| Crystal | Symmetry | Theory | Mean atomic volume [Å³/atom] |
|---|---|---|---|
| Zn5SeTe4 | #166 | SevenNet-0 (machine-learned potential) | 23.0 |
| Cs3RbCu2P2 | Pm | DFT (r2SCAN) | 32.2 |
| SnSi7 | #146 | MS-PBEl | 19.7 |
| Ti3Mo5 | #38 | DFT (r2SCAN) | 15.8 |